Computed values

Formula, Case, Theory, W-N Wiberg bond order (bond to the leaving group), Intrinsic atomic orbital charge on the central W [e], Intrinsic atomic orbital charge on the leaving N [e], W-F Wiberg bond order (forming bond)
"first activated complex in the wet etching of the W-N bond of WO2(OH)-NHWO2OH, a cluster for the oxidised surface of a W nitride, by HF in water", "3 further explicit waters, etchant at 1 mol/L, a path on which the metal first binds the new group; at this point: W-F forms", ωB97M-V/SMD//B3LYP-D4, 0.27, 2.07, -0.95, 0.06